Simulation summary

excess Ru atom in non-crystalline Sc2O3, charge state +3, E_F at midgap, averaged over the lowest-energy site of each cell by PBEsol on r2SCAN geometries (remark: not checked against measurements; a learned potential made the glass) -> incorporation energy with respect to bulk Ru 3.03 eV, solution energy with a gas-phase Ru atom as reference -4.73 eV